{"compound": "Ba3ZnO4", "space_group": "No. 62", "method": "r2SCAN+rVV10", "B0 [GPa]": 76}
{"compound": "Ca2BeN2", "space_group": "No. 139", "method": "DFT (r2SCAN)", "B0 [GPa]": 93}